Simulation summary

ClLuO [Pmmn, orthorhombic] / HSE06 / theoretical band-gap energy: 6.69 eV
K5TlP2S [Imm2] / HSE06 / theoretical band-gap energy: 2.07 eV
IMoO7Sc [P-1, triclinic] / HSE06 / theoretical band-gap energy: 4.93 eV
SrAgP [P63/mmc] / DD-r²SCANH with spin-orbit coupling / theoretical band-gap energy: 0.98 eV